When diffusion of the Ti self-interstitial along the Σ3 (111)[1-10] symmetric tilt grain boundary in rock-salt TiN is calculated with r2SCAN meta-GGA (remark: not checked against measurements), the E_segr vs the same defect in bulk TiN (<0 = bound) is -1.66 eV.